Crystal & Symmetry & System & Theory & Remark & Result \\
\hline
Ni3Au2In2 & R-3m & - & DFT (LDA) & - & density of states within about 0.2 eV of the Fermi level 0.572 states/eV per atom \\
chromium phosphide (CrP) & I41md & (100) facet, 7.5 Å thick & DFT-PBEsol & doubtful & density of states within about 0.2 eV of the Fermi level 0.701 states/eV per atom; spin polarisation near the Fermi level 14.70 %; largest spin moment on one atom 2.639 μB \\
La3GaO (110) surface & P4/mmm & 8.0 Å thick & rMS-RPBEl & - & density of states within about 0.2 eV of the Fermi level 0.716 states/eV per atom \\
Pd13Sn2 & P-1 & (100) surface, 9.0 Å film & DFT (LDA) & - & density of states within about 0.2 eV of the Fermi level 1.115 states/eV per atom \\
PdAl & - & thin film exposing the (110) face, t ≈ 10 Å, outermost Al atoms replaced with In & DFT-r2SCAN & doubtful & density of states within about 0.2 eV of the Fermi level 0.403 states/eV per atom \\
Nb4InB2P (11-20) surface & P-6m2 & 6.5 Å thick & DFT-PBEsol & - & density of states within about 0.2 eV of the Fermi level 0.508 states/eV per atom \\
ZrTiCu & - & thin film exposing the (110) face, t ≈ 9 Å, outermost Cu atoms replaced with Li & DFT-r2SCAN & - & density of states within about 0.2 eV of the Fermi level 0.795 states/eV per atom; spin polarisation near the Fermi level -3.97 %; largest spin moment on one atom 1.151 μB \\
Y2ZnSn (010) surface & P21/m & 4.2 Å thick & r2SCAN+D3(BJ)-ATM & - & density of states within about 0.2 eV of the Fermi level 1.378 states/eV per atom \\
PtNi3 (10-10) surface & R-3m & 6.8 Å thick & DFT-HSE06 & - & density of states within about 0.2 eV of the Fermi level 0.325 states/eV per atom; spin polarisation near the Fermi level -25.03 %; largest spin moment on one atom 1.306 μB \\
U2CrN3 & Immm & - & DFT-r2SCAN & doubtful & density of states within about 0.2 eV of the Fermi level 0.738 states/eV per atom; spin polarisation near the Fermi level 42.45 %; largest spin moment on one atom 1.750 μB \\
IrSn4 & - & thin film exposing the (100) face, ≈13-Å-thick layer & optB86b-vdW & doubtful & density of states within about 0.2 eV of the Fermi level 0.552 states/eV per atom \\
Ti2WSi2 & - & thin film exposing the (101) face, ~11 Å thick, indexed on the ordered crystal's axes, outermost Ti replaced by Zr & DFT-HSE06 & - & density of states within about 0.2 eV of the Fermi level 0.323 states/eV per atom \\
ZrVSb & - & thin film exposing the (100) face, ~8 Å thick, indexed on the ordered crystal's axes, outermost Sb replaced by Bi & DFT-PBEsol & - & density of states within about 0.2 eV of the Fermi level 0.778 states/eV per atom; spin polarisation near the Fermi level 6.21 %; largest spin moment on one atom 0.575 μB \\
Hf3Rh2PdGaAl2 & Amm2 & (010) surface, 6.2 Å film & DFT-r2SCAN & - & density of states within about 0.2 eV of the Fermi level 0.992 states/eV per atom \\
Zr8Au (101) surface & I4/mmm & 11.6 Å thick & DFT-PBEsol & - & density of states within about 0.2 eV of the Fermi level 1.385 states/eV per atom \\
Co2Zn2Ga & P4/mbm & - & DFT-HSE06 & - & density of states within about 0.2 eV of the Fermi level 0.242 states/eV per atom \\
Ti5In4Al & P4/mmm & (101) surface, 8.7 Å film & DFT-r2SCAN & - & density of states within about 0.2 eV of the Fermi level 0.904 states/eV per atom \\
Rh4CoNi4 & I4/mmm & - & DFT-PBEsol & doubtful & density of states within about 0.2 eV of the Fermi level 2.233 states/eV per atom; spin polarisation near the Fermi level -7.21 % \\
Ru2Ni3Cu2 & R-3m & (11-20) surface, 3.9 Å film & DFT-PBEsol & - & density of states within about 0.2 eV of the Fermi level 1.448 states/eV per atom; spin polarisation near the Fermi level -44.33 %; largest spin moment on one atom 0.802 μB \\
Zr4RuRh (110) surface & P4/mmm & 6.9 Å thick & DFT-HSE06 & doubtful & density of states within about 0.2 eV of the Fermi level 0.770 states/eV per atom \\
Rh2Pt & P-3m1 & - & HSE03+SOC & - & density of states within about 0.2 eV of the Fermi level 1.165 states/eV per atom; mean Fermi velocity 4.733 10⁵ m/s \\
MoVC2 & - & (10-10) film, about 10 Å thick & DFT-HSE06 & - & density of states within about 0.2 eV of the Fermi level 0.411 states/eV per atom \\
SrZnGa2Sn (100) surface & Imm2 & 8.9 Å thick & r2SCAN+SOC & doubtful & density of states within about 0.2 eV of the Fermi level 0.338 states/eV per atom \\
Sc3Pt2 (10-10) surface & P-3m1 & 7.9 Å thick & DFT-PBEsol & - & density of states within about 0.2 eV of the Fermi level 0.809 states/eV per atom \\